Simulation summary

LDA predicts that a neutral In vacancy (site 2 of 7) in In7GaTe3Se5 [P3m1] (48-atom cell, from the pure elements) (remark: doubtful: it includes the strain energy of another functional's geometry) has an E_f of 1.88 eV.